First-principles data

Within r²SCAN with a full core hole, an O atom (neighbours Zn at 1.92 Å (which has 4 O), In at 2.07 Å (5 O), In at 2.10 Å (6 O), In at 2.42 Å (6 O); 1.86 Å from the defect) at an O vacancy (charge +2; the missing O was bonded to 3 In and 1 Zn; nearest metals Zn at 1.9 Å, In at 2.3 Å, In at 2.6 Å, In at 2.7 Å and In at 3.2 Å) in amorphous InZnO_x (In/Zn = 2/1) (remark: such values missed their lab check; a learned potential made the glass) is found to have an O K-edge onset energy relative to that of the same atom in the defect-free cell of 0.49 eV and an O K-edge XAS spectral centroid relative to that of the same atom in the absence of the defect of 0.09 eV.
An O atom (neighbours Zn at 1.99 Å (which has 4 O), In at 2.11 Å (6 O), In at 2.12 Å (5 O); 3.23 Å from the defect) at an O vacancy (charge 0; the missing O was bonded to 3 In and 1 Zn; nearest metals In at 2.0 Å, In at 2.2 Å, In at 2.5 Å, Zn at 3.3 Å and In at 3.5 Å) in amorphous InZnO_x (In/Zn = 5/1) was studied in r²SCAN with half a core hole (remark: such values missed their lab check; a learned potential made the glass; it may ionize in a larger cell), where its O K-edge onset energy relative to that of the same atom in the defect-free cell equals -0.29 eV and its O K-edge XAS spectral centroid relative to that of the same atom in the absence of the defect equals 0.23 eV.